1. C12H22Er2O23 (No. 1): r²SCAN+rVV10 hole mass mh at 8 degrees from [1−10] 8.2 m0, hole mass mh at 28 degrees from [110] 36 m0
2. Sc3NiCu2 (No. 65): r²SCAN wavelength of the reflectance dip 480 nm, reflectance at the dip minimum 33 %
3. Sr2MgRh3Zn4 (No. 115): r²SCAN Rh 4d electron count per atom (filled states) 9.0, normalized first moment of the occupied Rh 4d projected density of states about EF -1.82 eV, Zn 3d electron count per atom (filled states) 10, normalized first moment of the occupied Zn 3d projected density of states about EF -7.15 eV
4. Sr2Pd4In3Ge (No. 115): r²SCAN Sr 4d partial density of states at the Fermi level per eV per Sr atom 0.43, Pd 4d partial density of states at the Fermi level per eV per Pd atom 0.22, In 5s partial density of states at the Fermi level per eV per In atom 0.090, In 5p partial density of states at the Fermi level per eV per In atom 0.54, Ge 4s partial density of states at the Fermi level per eV per Ge atom 0.047, Ge 4p partial density of states at the Fermi level per eV per Ge atom 0.64